Calculated properties

Compound  Space group  Method  Cross-section at the first peak of the F K edge by the Bethe-Salpeter equation [Mb]
trigonal NF3 (trifluoramine)  #147  the Bethe-Salpeter equation for an X-ray absorption spectrum (on r²SCAN's bands)  4.81
alpha-krypton(II) fluoride  #139  the Bethe-Salpeter equation for an X-ray absorption spectrum (on r²SCAN's bands)  3.31
monoclinic Cl2FGaO3S  #8  the Bethe-Salpeter equation for an X-ray absorption spectrum (on r²SCAN's bands)  3.08